alpha-Al2O3 [R-3c], C-on-O substitution complexed with a Mg-on-Al substitution, charge 0, spin 1/2, about C1 symmetry, nucleus: Al with 5 O at 1.87 to 1.98 Å and 1 C at 1.94 Å, 1.94 Å from the atom with the most spin by HSE06 (remark: the isotropic part lacks core polarization) => principal ²⁷Al hyperfine value (smallest in size) -37.3 MHz, principal ²⁷Al hyperfine value (middle in size) -37.9 MHz, principal ²⁷Al hyperfine value (largest in size) -39.0 MHz
wurtzite AlN, Zr-on-Al substitution complexed with an Al monovacancy, charge -1, spin 1/2, about C1 symmetry, nucleus: Al with 4 N at 1.88 to 1.90 Å, 4.6 Å from the atom with the most spin by HSE06 (remark: the isotropic part lacks core polarization) => principal ²⁷Al hyperfine value (smallest in size) 4.28 MHz, principal ²⁷Al hyperfine value (middle in size) 4.30 MHz, principal ²⁷Al hyperfine value (largest in size) 7.62 MHz